First-principles data

compound & space group & system & functional & remark & result & expt. \\
\hline
AsS$_2$ & C2, #5 & atomically thin sheet, N = 2 layers & rVV10 & doubtful: the cells may differ in a second way, such as a distortion that only some of them made, so their differences needn't come from the stated change & ionization potential 5.63 eV & - \\
Ni$_6$GeTe$_2$ & I4mm, #107 & selenium substituting for tellurium (8-fold site), site fraction 1/8 & AM05 & - & DOS near E$_F$ (about ±0.4 eV) 0.683 states/eV per atom & - \\
Sc2In2Al3N7 & R-3m & P substituting for N (next to 3 Al and 3 Sc), 4.76% P & r2SCAN meta-GGA & - & calculated widest gap in the density of states around E$_F$ 1.332 eV; calculated E$_{LUMO}$ − E$_{HOMO}$ 1.332 eV & - \\
Co2Pt3Ni & P4/mmm & Fe substituting for Co (site 1 of 3), 12.5% Fe & GGA-PBEsol & - & DOS near E$_F$ (about ±0.4 eV) 1.215 states/eV per atom; near-E$_F$ spin polarization -37.81 %; total spin magnetic moment of the cell 22.49 μ_B; largest on-site spin moment 2.985 μ_B & - \\
YPdAl & Pnma & neutral Al interstitial, 24-atom cell & GGA-PBEsol & - & DOS near E$_F$ (about ±0.4 eV) 0.549 states/eV per atom & - \\
Zr8Au & I4/mmm & (001) surface, 8.4 Å film & r2SCAN meta-GGA & - & E$_{vac}$ − E$_F$ 3.57 eV & - \\
CoNi$_2$Sb & P4/mmm, #123 & lead substituting for antimony, site fraction 1/8 & r2SCAN meta-GGA & - & DOS near E$_F$ (about ±0.4 eV) 0.868 states/eV per atom & - \\
RhCo$_4$Ga$_5$ & P4/mmm, #123 & - & PET-OMat-S (machine-learned potential) & - & ΔH$_f$ -0.34 eV/atom & - \\
TiAuZnGa & Pmmm, #47 & neutral zinc antisite on the gallium site, 32-atom supercell & HSE06 hybrid DFT & - & DOS near E$_F$ (about ±0.4 eV) 0.475 states/eV per atom & - \\
SrHgO$_2$(11$\bar{2}$0) & R$\bar{3}$m, #166 & thickness t = 11.5 Å & GGA-PBEsol & - & γ$_{surf}$ 0.52 J/m² & - \\
Mg$_8$LaZn$_4$ & I4/mmm, #139 & - & r²SCAN+SOC & doubtful & DOS near E$_F$ (about ±0.4 eV) 0.324 states/eV per atom & - \\
Mn$_2$Cr$_3$GaS$_8$ & R$\bar{3}$m, #166 & neutral chromium antisite on the manganese site, supercell size: 28 atoms, reference: pure elements & HSE06 hybrid DFT & doubtful: it includes the strain energy of another functional's geometry & E$_{form}$ 1.29 eV & - \\
BaAg$_2$Ge$_2$(100) & I4/mmm, #139 & thickness t = 9.1 Å & HSE06 hybrid DFT & - & DOS near E$_F$ (about ±0.2 eV) 0.356 states/eV per atom & - \\
zirconium vanadate & Pa$\bar{3}$, #205 & hydrogen substituting for oxygen (next to 1 V), site fraction 1/28 & vdW-DF-cx & doubtful: it includes the strain energy of another functional's geometry & substitution energy E$_{sub}$ 4.32 eV & - \\
Ca$_2$Cu$_2$Sn(100) & C2/c, #15 & thickness t = 14.1 Å & OFR2 & - & DOS near E$_F$ (about ±0.2 eV) 0.438 states/eV per atom & - \\
Zn3S2Se & P3m1 & (11-20) surface, 7.7 Å film & GGA-PBEsol & - & conduction band minimum below the vacuum level 3.66 eV & - \\
β′-MoO3 & P21/c & - & AM05 & - & calculated widest gap in the density of states around E$_F$ 1.535 eV; calculated E$_{LUMO}$ − E$_{HOMO}$ 1.535 eV & MoO3 (Pnma): band gap 2.9 eV \\
Hf$_3$Ti$_3$TeS$_5$Se$_6$ & P31m, #157 & middle impurity pair & r2SCAN meta-GGA & doubtful: it includes the strain energy of another functional's geometry & pair binding energy (negative = bound) -0.499 eV & - \\
CdZnSeTe & P1 & neutral Zn vacancy (site 2 of 4), 32-atom cell, from the pure elements & HSE06 hybrid DFT & doubtful: it includes the strain energy of another functional's geometry & E$_{form}$ 3.80 eV & - \\
YNb$_2$Ru$_3$(110) & P4/mmm, #123 & thickness t = 6.7 Å & r²SCAN+SOC & - & E$_{vac}$ − E$_F$ 4.07 eV & - \\
MoPd$_6$Al & P4/mmm, #123 & neutral molybdenum-site vacancy, supercell size: 32 atoms, reference: pure elements & GGA-PBEsol & - & E$_{form}$ 0.34 eV & - \\
TiV7 & R-3m & neutral V vacancy (next to 1 Ti and 13 V), 32-atom cell & SOGGA & - & DOS near E$_F$ (about ±0.4 eV) 1.551 states/eV per atom & - \\
ZrTa$_5$Ru$_8$Ga$_2$ & P2/m, #10 & - & r2SCAN meta-GGA & - & cell volume per atom 15.3 Å^3/atom & - \\
copper indium telluride(100) & Pmn2$_1$, #31 & thickness t = 4.4 Å & DFT-LDA & - & ionization potential 4.92 eV & - \\